When CrB (111) [Cmcm] on top of AlGaN2 (010) [Pmc2_1] [wurtzite (10-10)] is calculated with r²SCAN+rVV10 (remark: this method failed a lab check: work of separation), the work of separation is 2.29 J/m².
We ran r²SCAN+rVV10 on Cr2AlC (0001) [P6_3/mmc] on top of MgO (100) [Fm-3m] (remark: this method failed a lab check: work of separation) and found that its work of separation is 1.14 J/m².
When Fm-3m KCl(100) on I4/mmm Rb2CaH4(001) is calculated with r²SCAN+rVV10, the work of separation is 0.393 J/m², the shortest distance across is 2.87 Å and the interface dipole is 0.685 eV.
When GaS (0001) [P6_3/mmc] on top of SrMg2Bi2 (0001) [P-3m1] is calculated with r²SCAN+rVV10, the work of separation is 0.259 J/m², the shortest distance across is 2.99 Å and the interface dipole is 0.0278 eV.
When P42/mnm RuO2(110) on Fd-3m NdMg2(100) is calculated with r²SCAN+rVV10, the work of separation is 6.37 J/m², the shortest distance across is 1.93 Å and the contact potential is 1.96 eV.
When Pt (111) [Fm-3m] on top of PbF2 (111) [Fm-3m] is calculated with r²SCAN+rVV10 (remark: this method failed a lab check: work of separation), the work of separation is 0.833 J/m².
We ran r²SCAN+rVV10 on HfC (100) [Fm-3m] on top of CaO (100) [Fm-3m], fit 2 (remark: this method failed a lab check: work of separation) and found that its work of separation is 0.645 J/m².
When Pm-3m PrCd(111) on P63mc AlN(0001)B, fit 3 is calculated with r²SCAN+rVV10 (remark: this method failed a lab check: work of separation), the work of separation is 2.66 J/m².
When Pm-3m Ti3AlN(110) on R-3c AlF3(11-20) is calculated with r²SCAN+rVV10 (remark: this method failed a lab check: work of separation), the work of separation is 1.42 J/m².
We ran r²SCAN+rVV10 on Cu (111) [Fm-3m] on top of TaO2 (100) [P4_2/mnm] and found that its work of separation is 1.04 J/m², its shortest distance across is 2.02 Å and its contact potential is 0.451 eV.
We ran r²SCAN+rVV10 on P21/m Bi2In4S9(100) on Fd-3m Si(110) and found that its work of separation is 0.956 J/m², its shortest distance across is 2.19 Å and its interface dipole is -0.0839 eV.
When NaCl (100) [Fm-3m] on top of LaOBr (001) [P4/nmm] is calculated with r²SCAN+rVV10, the work of separation is 0.163 J/m², the shortest distance across is 3.28 Å and the interface dipole is 0.0909 eV.
When Co2FeAl (100) [Fm-3m] on top of CaCl2 (010) [Pnnm] is calculated with r²SCAN+rVV10 (remark: this method failed a lab check: work of separation), the work of separation is 0.860 J/m².
We ran r²SCAN+rVV10 on TiN (100) [Fm-3m] on top of ZrPtGe (001) [Pnma] and found that its work of separation is 1.75 J/m², its shortest distance across is 2.14 Å and its contact potential is -1.66 eV.
We ran r²SCAN+rVV10 on Pt (111) [Fm-3m] on top of Na (110) [Im-3m], fit 2 and found that its work of separation is 2.12 J/m², its shortest distance across is 2.69 Å and its contact potential is 2.91 eV.
When P4/mmm Ba2Nb5O9(001) on P4mm BaTiO3(100) is calculated with r²SCAN+rVV10 (remark: this method failed a lab check: work of separation), the work of separation is 2.94 J/m².